Simulation summary

crystal, space group, case, functional, result
Sc2InSi, Amm2, -, DFT (r2SCAN), interband ε2 (3 eV) 11; interband ε2 (5 eV) 11
Rh6BSb2, C2/m, -, DFT (r2SCAN), density 11.1 g/cm³
TiCuSn, "P6₃/mmc, hexagonal", 119Sn Mössbauer resonance, DFT (r2SCAN), isomer shift against CaSnO3 or SnO2 (Sn) 1.54 mm/s; quadrupole splitting (Sn) -0.88 mm/s; field gradient Vzz (Sn) 10.7 ×10²¹ V/m²; field gradient's asymmetry (Sn) 0.01
In₂Cr₃O₈, "C2/m, monoclinic", -, r²SCAN+U, plasma frequency 0.54 eV; rms Fermi velocity 0.65 ×10⁵ m/s; resistivity times mean free path 115 ×10⁻¹⁶ Ω m²; lowest plasma frequency 0.37 eV; highest plasma frequency 0.72 eV; resistivity times mean free path along best axis 72.4 ×10⁻¹⁶ Ω m²